DFT results

C2H4 adspecies on the Si termination of CoSi2(111) by rev-vdW-DF2 -> shortest C-Co distance (adsorbate C, surface Co) 2.10 angstrom, shortest C-Si distance (adsorbate C, surface Si) 2.15 angstrom, C–H bond length in the adsorbate 1.10 angstrom, length of the C–C bond in the adsorbed state 1.50 angstrom
Pt(MeCp)Me3 adsorbed on bare Co(0001), adsorbed without dissociation, 1.19/nm² by r2SCAN+rVV10 (remark: at best metastable, as a reacted form is lower in r2SCAN+rVV10) -> shortest adsorbate–surface C–Co distance 2.24 angstrom, largest change in Pt-C bond length on adsorption 0.196 angstrom, largest adsorption-induced change in C-C bond length 0.054 angstrom, largest change in C-H bond length on adsorption 0.042 angstrom
atomic C adsorbed on Al/Co-terminated CoAl(110) by rev-vdW-DF2 -> shortest C-Co distance (adsorbate C, surface Co) 1.73 angstrom, shortest C-Al distance (adsorbate C, surface Al) 2.23 angstrom
CH3NC(CH3)NC adsorbed on CoSi(100) exposing both Co and Si atoms by rev-vdW-DF2 -> shortest C-Co distance (adsorbate C, surface Co) 1.76 angstrom, shortest N-Co distance (adsorbate N, surface Co) 1.97 angstrom, d_max(C-N) within the adsorbate 1.47 angstrom, length of the C–C bond in the adsorbed state 1.51 angstrom